First-principles data

near-interface O vacancy in HfO<sub>2</sub>/SiO<sub>2</sub>/strained Si<sub>0.75</sub>Ge<sub>0.25</sub>(001) (in-plane lattice constant of Si), a-SiO<sub>2</sub> region, distance d = 2.8 Å from interface 1, SiO<sub>2</sub> on the top Si<sub>0.75</sub>Ge<sub>0.25</sub>(001) face; HISS (remark: one site in one model; shallow levels aren't counted); sole stable charge state within the Si<sub>0.75</sub>Ge<sub>0.25</sub> band gap 0.00 e
Si dangling bond (backed by two O and one Si) with added NH2 near the interface of SiO2 on Si0.75Ge0.25(110) strained to Si, 1.4 Å from interface 1 on the amorphous SiO<sub>2</sub> side; HSE (remark: one site in one model; shallow levels aren't counted; a lower structure may be missing); sole stable charge state within the Si<sub>0.75</sub>Ge<sub>0.25</sub> band gap 0.00 e
As on Si's site near the interface of pseudomorphic Si0.75Ge0.25 on Si(001), 2.1 Å into the Si0.75Ge0.25 from interface 1, at a site bonded to 4 Si; HISS (remark: one site in one model; shallow levels aren't counted); sole stable charge state within the Si<sub>0.75</sub>Ge<sub>0.25</sub> band gap 1 e